Relaxed structures from a DFT study of Mo on Si's site at the Si core of the 90° Shockley partial in SiC (F-43m)

They can include metastable forms and reference structures, such as a clean host or a free molecule. Learned potentials proposed many of the starting structures, and made any amorphous part.

The defect in the dipole's cell (C288MoSi287, charge +2), relaxed in r2SCAN:
576
Lattice="15.0888 -15.1411 0.0158 16.9147 15.1411 -0.0209 0 0 12.3218" pbc="T T T"
Si 17.441 -12.267 0.012
C 12.054 -10.416 0.01
Si 13.833 -9.777 0.009
C 8.445 -7.886 0.017
C 13.824 -7.883 0.006
Si 15.607 -7.251 0.006
C 15.646 -5.362 0.005
C 20.928 -5.379 0.006
Si 22.702 -4.783 0.022
Si 6.612 -4.714 0.012
Si 17.434 -4.731 0.003
C 22.754 -2.9 0.024
C 27.847 -2.916 0.007
C 6.558 -2.787 0.005
C 17.539 -2.844 0.001
Si 2.876 -2.198 0.013
Si 14.041 -2.2 0.002
C 2.618 -0.303 0.03
C 14.285 -0.314 0.003
Si 0.792 0.329 0.003
C 16.274 2.212 -0.002
C 27.267 2.157 0.005
Si 18.08 2.843 -0.006
Si 29.039 2.829 -0.007
Si 12.825 2.9 0
C 18.153 4.735 0
C 23.549 4.681 0.029
C 12.863 4.763 0.005
Si 25.351 5.324 0.005
Si 14.631 5.379 0.002
Si 19.951 5.353 0.005
C 9.341 7.245 -0.003
C 14.637 7.255 0.006
C 19.969 7.256 0.002
Si 11.107 7.856 0.019
Si 16.402 7.888 0
Si 21.759 7.881 0.007
C 11.083 9.716 0.047
C 16.367 9.777 -0.004
C 21.739 9.795 -0.003
Si 12.829 10.356 0.005
Si 18.129 10.408 -0.007
C 18.038 12.302 -0.015
Si 14.47 12.908 -0.018
Si 10.923 0.504 0.115
Si 23.543 2.753 0.065
Si 24.524 -2.323 0.17
C 25.057 -0.5 0.607
Si 8.805 0.518 1.239
C 26.591 -0.494 1.316
C 13.051 -12.935 1.546
C 14.737 -10.404 1.549
C 20.029 -10.362 1.531
Si 16.5 -9.764 1.549
C 11.132 -7.891 1.548
C 16.491 -7.881 1.545
C 21.776 -7.88 1.537
Si 12.931 -7.257 1.548
Si 18.26 -7.245 1.544
C 12.969 -5.354 1.548
C 18.293 -5.367 1.543
C 7.556 -5.3 1.55
Si 9.381 -4.689 1.517
Si 14.776 -4.73 1.546
Si 20.068 -4.75 1.545
C 20.15 -2.868 1.539
C 9.433 -2.758 1.466
C 14.881 -2.837 1.548
Si 11.35 -2.165 1.528
Si 16.7 -2.203 1.539
C 22.171 -0.381 1.489
C 16.932 -0.317 1.526
Si 18.761 0.312 1.498
Si 30.167 0.313 1.511
C 3.248 2.24 1.535
C 13.641 2.22 1.54
C 18.958 2.2 1.528
C 8.437 2.322 1.469
Si 20.794 2.803 1.533
Si 4.955 2.923 1.542
Si 15.426 2.852 1.54
Si 10.206 2.954 1.53
C 15.494 4.738 1.542
C 20.846 4.71 1.543
C 26.244 4.664 1.539
C 10.217 4.795 1.538
Si 6.697 5.412 1.51
Si 11.992 5.384 1.545
Si 17.276 5.369 1.541
C 17.292 7.261 1.541
C 22.669 7.251 1.55
Si 13.75 7.874 1.547
Si 19.073 7.889 1.541
C 13.716 9.75 1.548
C 19.046 9.792 1.536
Si 15.464 10.395 1.536
Si 20.825 10.424 1.538
C 15.374 12.281 1.523
Si 17.109 12.93 1.525
C 16.889 14.823 1.519
Si 14.805 -12.29 1.551
Si 11.13 -9.808 1.552
Si 23.548 -7.288 1.551
Si 7.547 -7.243 1.56
C 23.543 -5.444 1.559
Si 25.293 -4.836 1.625
C 3.838 -2.804 1.555
Si 21.926 -2.271 1.553
Si 26.966 -2.329 1.555
Si 5.628 -2.185 1.587
C 11.724 -0.298 1.581
Si 13.494 0.333 1.554
Si 3.433 0.372 1.567
Si 26.266 2.724 1.552
Si 22.654 5.323 1.567
C 11.989 7.244 1.556
C 25.264 -2.995 1.715
C 5.334 -0.26 1.692
C 24.383 2.107 1.656
Si 23.919 0.231 1.869
C 9.084 -0.284 2.916
Si 8.608 -2.121 3.03
C 29.279 -0.337 3.011
Si 21.34 0.269 3.018
Si 27.399 0.264 2.963
Si 7.572 2.961 3.026
C 7.578 4.805 3.043
C 15.71 -12.924 3.09
Si 17.449 -12.274 3.103
C 12.05 -10.424 3.089
C 17.393 -10.397 3.088
Si 13.831 -9.781 3.088
Si 19.143 -9.749 3.087
C 8.444 -7.887 3.097
C 13.824 -7.887 3.086
C 19.132 -7.884 3.082
Si 15.607 -7.253 3.085
Si 20.896 -7.268 3.081
Si 10.24 -7.242 3.087
C 15.647 -5.365 3.084
C 20.905 -5.414 3.084
C 10.263 -5.313 3.077
Si 22.671 -4.843 3.092
Si 6.656 -4.655 3.099
Si 12.087 -4.71 3.088
Si 17.433 -4.732 3.083
C 22.677 -3.018 3.089
C 27.85 -2.903 3.102
C 12.168 -2.807 3.097
C 17.536 -2.846 3.08
C 6.657 -2.672 3.101
Si 2.868 -2.2 3.093
Si 14.03 -2.193 3.091
Si 19.328 -2.222 3.077
C 2.626 -0.306 3.09
C 14.283 -0.308 3.107
C 19.545 -0.334 3.056
Si 0.81 0.329 3.072
Si 16.102 0.326 3.083
Si 10.869 0.351 3.102
C 11.01 2.237 3.062
C 16.281 2.212 3.077
C 21.657 2.157 3.096
C 27.242 2.162 3.064
C 5.814 2.36 3.075
Si 18.086 2.841 3.073
Si 29.028 2.818 3.061
Si 12.792 2.859 3.078
C 12.845 4.736 3.083
C 18.158 4.736 3.078
C 23.545 4.68 3.129
Si 25.351 5.322 3.087
Si 9.344 5.406 3.076
Si 14.62 5.365 3.082
Si 19.956 5.356 3.082
C 14.63 7.245 3.085
C 9.339 7.254 3.082
C 19.978 7.265 3.08
Si 11.109 7.85 3.102
Si 16.398 7.883 3.081
Si 21.772 7.898 3.086
C 11.092 9.7 3.129
C 16.363 9.771 3.076
C 21.766 9.829 3.076
Si 12.828 10.359 3.094
Si 18.125 10.405 3.075
C 18.031 12.298 3.064
Si 14.465 12.916 3.056
Si 23.532 2.754 3.186
Si 24.358 -2.347 3.267
Si 6.009 0.525 3.28
C 23.844 -0.514 3.732
Si 8.116 0.515 4.277
C 22.304 -0.501 4.404
C 26.734 -0.381 4.547
C 13.036 -12.939 4.622
Si 14.8 -12.297 4.629
C 14.733 -10.409 4.629
C 20.027 -10.356 4.632
Si 11.148 -9.785 4.63
Si 16.498 -9.767 4.629
C 11.142 -7.877 4.624
C 16.488 -7.885 4.626
C 21.778 -7.876 4.621
Si 12.936 -7.251 4.625
Si 23.548 -7.278 4.638
Si 7.545 -7.241 4.638
Si 18.257 -7.249 4.623
C 12.974 -5.353 4.622
C 18.288 -5.373 4.623
C 23.545 -5.427 4.645
C 7.553 -5.305 4.635
Si 20.062 -4.763 4.623
Si 9.37 -4.674 4.626
Si 14.778 -4.729 4.624
C 20.136 -2.891 4.62
C 3.811 -2.831 4.624
C 14.887 -2.84 4.623
C 9.406 -2.74 4.623
Si 21.908 -2.327 4.611
Si 26.96 -2.272 4.632
Si 5.575 -2.151 4.638
Si 16.701 -2.203 4.62
C 16.933 -0.318 4.619
Si 13.438 0.342 4.648
Si 18.741 0.316 4.602
Si 30.148 0.31 4.57
C 3.249 2.234 4.624
C 13.633 2.222 4.621
C 18.946 2.205 4.616
C 8.436 2.324 4.552
Si 15.424 2.849 4.617
Si 20.774 2.818 4.621
Si 26.337 2.804 4.637
Si 4.967 2.925 4.629
Si 10.196 2.909 4.601
C 15.492 4.735 4.621
C 20.839 4.72 4.627
C 26.279 4.709 4.622
C 10.214 4.769 4.609
Si 22.647 5.336 4.649
Si 6.697 5.41 4.596
Si 11.986 5.374 4.627
Si 17.275 5.365 4.619
C 11.988 7.237 4.638
C 17.29 7.256 4.62
C 22.665 7.257 4.631
Si 13.749 7.869 4.627
Si 19.07 7.884 4.62
C 13.718 9.742 4.627
C 19.039 9.781 4.614
Si 15.463 10.396 4.616
Si 20.815 10.417 4.615
C 15.372 12.286 4.601
Si 17.109 12.931 4.602
C 16.891 14.824 4.585
Si 25.303 -4.824 4.684
C 25.279 -2.974 4.74
Si 11.302 -2.159 4.653
C 5.153 -0.285 4.704
C 11.571 -0.272 4.697
Si 3.409 0.343 4.654
C 24.556 2.141 4.741
Si 24.987 0.258 4.954
C 7.822 -0.287 5.966
Si 21.513 0.26 6.048
Si 8.325 -2.146 6.096
C 19.632 -0.337 6.102
C 29.361 -0.34 6.126
Si 27.565 0.263 6.081
C 21.689 2.158 6.137
C 5.873 2.261 6.145
Si 7.586 2.946 6.104
C 7.578 4.795 6.128
Si 9.346 5.394 6.148
C 18.033 12.299 6.146
Si 14.47 12.907 6.143
C 15.705 -12.925 6.171
Si 17.448 -12.277 6.172
C 12.054 -10.417 6.171
C 17.392 -10.393 6.168
Si 13.833 -9.777 6.17
Si 19.142 -9.732 6.163
C 8.444 -7.884 6.177
C 13.824 -7.883 6.167
C 19.136 -7.864 6.164
Si 15.607 -7.251 6.166
Si 10.243 -7.248 6.165
Si 20.906 -7.247 6.161
C 15.647 -5.362 6.165
C 20.928 -5.378 6.167
C 10.275 -5.332 6.151
Si 22.702 -4.783 6.183
Si 6.602 -4.704 6.172
Si 12.095 -4.72 6.162
Si 17.434 -4.731 6.163
C 22.754 -2.899 6.184
C 27.847 -2.917 6.168
C 6.529 -2.807 6.168
C 12.197 -2.826 6.161
C 17.54 -2.843 6.161
Si 2.872 -2.198 6.172
Si 14.038 -2.198 6.163
Si 19.339 -2.219 6.152
C 2.612 -0.308 6.195
C 14.288 -0.314 6.165
Si 0.802 0.325 6.166
Si 16.093 0.325 6.152
Si 6.053 0.369 6.179
C 16.275 2.212 6.159
C 27.267 2.157 6.166
C 11.069 2.346 6.154
Si 18.08 2.843 6.155
Si 23.543 2.754 6.226
Si 29.039 2.828 6.154
Si 12.826 2.901 6.161
C 18.153 4.734 6.161
C 23.549 4.681 6.189
C 12.866 4.765 6.166
Si 25.351 5.326 6.165
Si 14.631 5.379 6.163
Si 19.95 5.353 6.165
C 9.341 7.244 6.158
C 14.637 7.256 6.166
C 19.967 7.253 6.163
Si 11.106 7.855 6.18
Si 16.401 7.887 6.16
Si 21.756 7.882 6.168
C 11.083 9.716 6.208
C 16.365 9.775 6.157
C 21.733 9.789 6.157
Si 12.829 10.356 6.166
Si 18.127 10.407 6.154
Si 24.524 -2.323 6.331
Si 10.916 0.502 6.298
C 25.057 -0.5 6.767
Si 8.812 0.511 7.317
C 26.591 -0.494 7.477
C 9.413 -2.736 7.611
C 22.171 -0.381 7.649
C 8.445 2.322 7.627
C 13.05 -12.935 7.707
Si 14.806 -12.291 7.709
C 14.736 -10.404 7.709
C 20.029 -10.361 7.69
Si 11.13 -9.809 7.712
Si 16.5 -9.764 7.706
C 11.133 -7.891 7.706
C 16.491 -7.881 7.706
C 21.776 -7.878 7.699
Si 12.931 -7.256 7.708
Si 23.548 -7.288 7.71
Si 7.546 -7.241 7.719
Si 18.26 -7.244 7.704
C 12.97 -5.355 7.707
C 18.293 -5.366 7.704
C 23.543 -5.443 7.72
C 7.554 -5.301 7.707
Si 9.373 -4.672 7.668
Si 14.776 -4.729 7.706
Si 20.068 -4.749 7.706
C 20.15 -2.867 7.7
C 3.829 -2.811 7.717
C 14.882 -2.837 7.707
Si 21.926 -2.27 7.714
Si 26.966 -2.329 7.715
Si 5.611 -2.154 7.722
Si 11.345 -2.157 7.686
Si 16.7 -2.203 7.699
C 16.934 -0.317 7.687
Si 13.499 0.33 7.72
Si 18.761 0.312 7.659
Si 30.167 0.313 7.672
Si 3.47 0.353 7.719
C 3.259 2.234 7.694
C 13.644 2.219 7.701
C 18.959 2.2 7.689
Si 26.266 2.724 7.712
Si 20.794 2.803 7.694
Si 4.974 2.919 7.666
Si 15.426 2.851 7.701
Si 10.202 2.954 7.683
C 15.494 4.737 7.703
C 20.846 4.709 7.704
C 26.244 4.664 7.699
C 10.219 4.797 7.699
Si 22.654 5.324 7.728
Si 6.696 5.413 7.665
Si 11.992 5.385 7.705
Si 17.276 5.368 7.701
C 11.99 7.245 7.717
C 17.291 7.26 7.702
C 22.668 7.251 7.71
Si 13.75 7.875 7.708
Si 19.071 7.888 7.701
C 13.716 9.75 7.71
C 19.043 9.788 7.697
Si 15.463 10.395 7.697
Si 20.821 10.425 7.694
C 15.373 12.281 7.685
Si 17.108 12.929 7.684
C 16.886 14.821 7.679
Si 25.293 -4.836 7.786
C 5.341 -0.261 7.765
C 11.746 -0.301 7.751
C 24.383 2.107 7.817
C 25.265 -2.994 7.876
Si 23.919 0.232 8.03
C 9.066 -0.279 9.046
Si 27.398 0.264 9.124
C 15.711 -12.923 9.249
Si 17.45 -12.272 9.243
C 12.05 -10.424 9.249
C 17.393 -10.396 9.247
Si 13.83 -9.781 9.247
Si 19.143 -9.748 9.235
C 13.824 -7.887 9.246
C 19.132 -7.883 9.243
Si 15.607 -7.253 9.245
Si 20.896 -7.267 9.24
Si 10.241 -7.243 9.242
C 15.647 -5.365 9.245
C 20.904 -5.413 9.246
C 10.265 -5.315 9.226
Si 12.088 -4.712 9.245
Si 17.433 -4.732 9.244
C 17.536 -2.846 9.241
C 6.657 -2.675 9.246
Si 2.866 -2.2 9.245
Si 14.032 -2.193 9.249
Si 19.328 -2.221 9.238
Si 8.607 -2.12 9.181
C 2.622 -0.304 9.245
C 19.545 -0.334 9.217
C 29.278 -0.336 9.172
Si 0.807 0.329 9.229
Si 16.106 0.325 9.246
Si 21.34 0.269 9.179
Si 10.862 0.352 9.248
C 11.011 2.238 9.219
C 16.282 2.212 9.239
C 27.242 2.162 9.225
C 5.82 2.357 9.223
Si 18.087 2.841 9.234
Si 29.028 2.818 9.221
Si 12.793 2.858 9.235
Si 7.583 2.967 9.168
C 12.846 4.736 9.244
C 18.158 4.736 9.239
C 7.579 4.808 9.203
Si 25.351 5.321 9.247
Si 9.346 5.408 9.232
Si 14.621 5.365 9.242
Si 19.956 5.355 9.243
C 14.63 7.246 9.246
C 9.339 7.255 9.243
C 19.978 7.264 9.241
Si 16.398 7.883 9.241
Si 21.772 7.896 9.245
C 16.363 9.771 9.238
C 21.766 9.827 9.236
Si 18.125 10.405 9.233
C 18.031 12.298 9.226
Si 14.465 12.916 9.216
C 8.444 -7.888 9.256
Si 22.671 -4.842 9.252
Si 6.657 -4.661 9.25
C 22.677 -3.018 9.25
C 27.85 -2.903 9.263
C 12.172 -2.81 9.253
C 14.292 -0.309 9.271
Si 6.007 0.527 9.323
C 21.657 2.157 9.257
Si 23.532 2.754 9.346
C 23.545 4.68 9.289
Si 11.11 7.851 9.262
C 11.092 9.701 9.29
Si 12.828 10.359 9.255
Si 24.358 -2.347 9.428
C 23.844 -0.513 9.892
Si 8.13 0.534 10.406
C 22.304 -0.501 10.565
C 26.734 -0.381 10.709
Si 30.145 0.31 10.731
C 8.441 2.328 10.71
C 16.889 14.826 10.744
C 13.036 -12.938 10.783
Si 14.799 -12.295 10.787
C 14.733 -10.408 10.789
C 20.029 -10.355 10.789
Si 11.148 -9.786 10.79
Si 16.497 -9.766 10.787
C 11.142 -7.878 10.783
C 16.488 -7.884 10.786
C 21.778 -7.876 10.782
Si 12.936 -7.252 10.785
Si 23.549 -7.277 10.798
Si 7.546 -7.246 10.798
Si 18.257 -7.249 10.783
C 12.975 -5.354 10.782
C 18.288 -5.374 10.785
C 23.545 -5.427 10.806
C 7.556 -5.306 10.793
Si 20.062 -4.763 10.784
Si 25.303 -4.824 10.845
Si 9.381 -4.694 10.775
Si 14.779 -4.73 10.784
C 20.136 -2.891 10.782
C 3.818 -2.826 10.786
C 9.429 -2.768 10.763
C 14.888 -2.841 10.784
Si 21.908 -2.327 10.772
Si 26.96 -2.272 10.793
Si 5.598 -2.211 10.767
Si 11.314 -2.169 10.806
Si 16.702 -2.203 10.782
C 5.128 -0.308 10.756
C 11.561 -0.276 10.849
C 16.936 -0.318 10.782
Si 13.442 0.342 10.805
Si 18.742 0.316 10.764
Si 3.363 0.367 10.802
C 3.246 2.241 10.781
C 13.63 2.222 10.781
C 18.947 2.205 10.778
Si 15.424 2.849 10.778
Si 20.775 2.818 10.782
Si 26.337 2.804 10.798
Si 4.955 2.936 10.755
Si 10.203 2.914 10.753
C 15.492 4.736 10.782
C 20.839 4.72 10.788
C 26.279 4.709 10.783
C 10.216 4.771 10.769
Si 22.647 5.335 10.81
Si 6.699 5.413 10.751
Si 11.988 5.376 10.785
Si 17.276 5.365 10.78
C 11.988 7.237 10.799
C 17.291 7.257 10.781
C 22.666 7.257 10.791
Si 13.75 7.869 10.787
Si 19.071 7.884 10.78
C 13.719 9.743 10.788
C 19.042 9.784 10.774
Si 15.463 10.396 10.776
Si 20.818 10.411 10.773
C 15.373 12.287 10.763
Si 17.11 12.932 10.762
C 25.279 -2.974 10.901
C 24.556 2.141 10.902
Si 24.987 0.258 11.115
C 8.004 -0.374 12.1
Si 21.513 0.26 12.209
Si 27.564 0.263 12.242
C 15.705 -12.923 12.331
C 17.392 -10.39 12.329
Si 19.142 -9.732 12.324
C 19.137 -7.867 12.324
Si 10.245 -7.252 12.326
Si 20.907 -7.248 12.323
C 10.278 -5.338 12.312
Si 12.098 -4.723 12.323
C 12.2 -2.828 12.322
Si 8.415 -2.222 12.259
Si 19.339 -2.219 12.314
C 19.632 -0.337 12.263
C 29.361 -0.339 12.287
Mo 6.118 0.279 12.304
Si 16.093 0.325 12.313
C 21.689 2.158 12.299
C 5.862 2.282 12.304
C 11.059 2.341 12.314
Si 7.609 2.956 12.259
C 7.579 4.799 12.287
Si 9.351 5.397 12.307
